DFT results

With band alignment (HSE06, as a correction to r²SCAN), we obtain for the (1 0 0) surface plane of cubic BaSnO3 (Pm-3m, no. 221) (remark: from the mean of two faces 2.0 eV apart) a ΔEc relative to InP (HSE06) of 1.06 eV, an Ev(InP) − Ev at the HSE06 level of 0.09 eV and a minimum carrier injection barrier from InP at the lowest-energy surface in HSE06 of 0.09 eV.
Calculations on Ho2GaSb4 (P-4m2, no. 115) with r²SCAN+rVV10 yield a calculated density of 7.97 g/cm3, an energy relative to the most stable decomposition products of 119 meV per atom and a density of states at the Fermi level of 0.36 per eV per atom.
Calculations on Hf2CBi (P63/mmc) with r²SCAN, harmonic yield a r2SCAN-calculated lowest optical vibrational frequency at Γ (minus sign for imaginary modes) of 49 cm⁻¹, a highest optical phonon frequency at the Gamma point calculated with r2SCAN without LO/TO splitting of 561 cm⁻¹, a r2SCAN frequency of the softest cell-doubling mode (imaginary shown as negative) of 28 cm⁻¹, a frequency of the leading phonon instability in r²SCAN (negative, 0 if no mode is unstable) of 0 cm⁻¹, a highest lattice vibrational frequency from the r2SCAN meta-GGA of 561 cm⁻¹ and a mean vibrational frequency from the r²SCAN functional of 219 cm⁻¹.
With r2SCAN meta-GGA, we obtain for Gd3SnO (Pm-3m, no. 221) an elongation of the equilibrium morphology of 1, a flatness of the equilibrium crystal habit of 1, a fraction of the Wulff shape covered by the predominant {hkl} family of 38 %, a mean specific surface energy of the Wulff polyhedron of 0.907 J/m2, a ΔEf (5 nm particle) of -1.427 eV per atom and a sphericity of the equilibrium crystal shape of 0.96.